Simulation summary

We ran WC on RbAlO$_2$ in I-42d, #122 and found that its harmonic average of the effective mass of holes over crystal directions is 1.748 m0. We ran PBEsol on Sr$_2$Ni$_4$GeSi(10-10) in P-3m1, #164 (10.5 Å thick layer) and found that its E$_{surf}$ is 1.60 J/m^2. When the V$_{\mathrm{Al}}^{×}$ defect (10-fold site) in YAg$_6$Al$_4$ in P-6m2, #187 (33-atom supercell, referenced to the pure elements) is calculated with SevenNet-l3i5 (machine-learned potential), the ΔE$_f$ is 0.81 eV. We ran r2SCAN on the V$_{\mathrm{Ga}}^{×}$ defect (site 6 of 7) in Ga$_7$N$_2$P$_3$As$_2$ in P1, #1 (28 atoms per supercell) and found that its maximum change in position of a host atom is 0.459 Å.